Calculated properties

r²SCAN+U run on VAs2O7 in P2_1, no. 4 finished: mean atomic spin moment of vanadium including its induced spin density = 1 μ_B
r²SCAN run on BaAg2GaF8 in P-1, no. 2 finished: mean atomic spin moment of silver including its induced spin density = 0.50 μ_B
r²SCAN+U run on Ga2CrSbO8 in Cmmm, no. 65 finished: mean atomic spin moment of chromium including its induced spin density = 1 μ_B
r²SCAN+U+rVV10 run on Li2MoCl6 in R-3, no. 148 finished: mean atomic spin moment of molybdenum including its induced spin density = 2 μ_B
r²SCAN run on K4ReO4 in C2/m, no. 12 finished: mean atomic spin moment of rhenium including its induced spin density = 1 μ_B
r²SCAN run on CaCu3Fe2Sb2O12 in Pn-3, no. 201 finished: mean atomic spin moment of copper including its induced spin density = 0.90 μ_B, mean atomic spin moment of iron including its induced spin density = 4.83 μ_B
r²SCAN+U run on CaCrF6 in R-3, no. 148 finished: mean atomic spin moment of chromium including its induced spin density = 2 μ_B
r²SCAN run on Ta2Mn3Co in R-3m, no. 166 finished: mean atomic spin moment of manganese including its induced spin density = 1.99 μ_B, mean atomic spin moment of cobalt including its induced spin density = 1.49 μ_B
r²SCAN run on NaBa3RuO6 in R-3c, no. 167 finished: mean atomic spin moment of ruthenium including its induced spin density = 3 μ_B
r²SCAN run on Mg6CrVO8 in P4/mmm, no. 123 finished: mean atomic spin moment of chromium including its induced spin density = 3.86 μ_B, mean atomic spin moment of vanadium including its induced spin density = 2.87 μ_B
r²SCAN run on ZrCo2Pt in P4/mmm finished: mean atomic spin moment of cobalt including its induced spin density = 0.90 μ_B
r²SCAN+U+rVV10 run on TlMnTiCl6 in Cc, no. 9 finished: mean atomic spin moment of manganese including its induced spin density = 5 μ_B, mean atomic spin moment of titanium including its induced spin density = 1 μ_B
r²SCAN run on FrRu2O8 in R-3m, no. 166 finished: mean atomic spin moment of ruthenium including its induced spin density = 0.50 μ_B
r²SCAN run on Li3FeN2 in Ibam finished: mean atomic spin moment of iron including its induced spin density = 3.81 μ_B
r²SCAN run on Tl3Cu2O4 in C2/c finished: mean atomic spin moment of copper including its induced spin density = 0.93 μ_B
r²SCAN run on Sc2PtAl3 in P6_3/mmc, no. 194 finished: mean atomic spin moment of scandium including its induced spin density = 0.52 μ_B
r²SCAN+U+rVV10 run on C12H16I3KMnO15 in P1, no. 1 finished: mean atomic spin moment of manganese including its induced spin density = 5 μ_B
r²SCAN run on Ti4RuBi2 in I4/mcm finished: mean atomic spin moment of titanium including its induced spin density = 0.50 μ_B
r²SCAN+U run on Li2CdCoF6 in R3, no. 146 finished: mean atomic spin moment of cobalt including its induced spin density = 3 μ_B
r²SCAN run on CrRhSbO6 in P4_2nm, no. 102 finished: mean atomic spin moment of chromium including its induced spin density = 2.52 μ_B, mean atomic spin moment of rhodium including its induced spin density = 0.52 μ_B
r²SCAN+U run on LiCoF4 in P2_1/c, no. 14 finished: mean atomic spin moment of cobalt including its induced spin density = 4 μ_B
r²SCAN run on CuCrHfS4 in Cm, no. 8 finished: mean atomic spin moment of chromium including its induced spin density = 3 μ_B
r²SCAN run on RhPd4Pt3 in Pmm2, no. 25 finished: mean atomic spin moment of rhodium including its induced spin density = 1.22 μ_B
r²SCAN run on dicesium potassium ferricyanide in P2_1/c, no. 14 finished: mean atomic spin moment of iron including its induced spin density = 1 μ_B
r²SCAN+U run on ferrous carbonate in C2/c, no. 15 finished: mean atomic spin moment of iron including its induced spin density = 4 μ_B
r²SCAN+U run on Ca2CrNbO6 in I4/m, no. 87 finished: mean atomic spin moment of chromium including its induced spin density = 3 μ_B
r²SCAN+U run on Rb2KFeF6 in Fm-3m, no. 225 finished: mean atomic spin moment of iron including its induced spin density = 5 μ_B
r²SCAN+U run on ferrous sulfite in Pnma, no. 62 finished: mean atomic spin moment of iron including its induced spin density = 4 μ_B
r²SCAN+U run on Ba2AlMoO6 in I4/mmm, no. 139 finished: mean atomic spin moment of molybdenum including its induced spin density = 1 μ_B
r²SCAN+U run on RbMnNpO6 in P312, no. 149 finished: mean atomic spin moment of manganese including its induced spin density = 3 μ_B
r²SCAN+U run on MnCrF4 in P2_1/c, no. 14 finished: mean atomic spin moment of manganese including its induced spin density = 5 μ_B, mean atomic spin moment of chromium including its induced spin density = 4 μ_B
r²SCAN run on NaAg2LuF8 in I422, no. 97 finished: mean atomic spin moment of silver including its induced spin density = 1 μ_B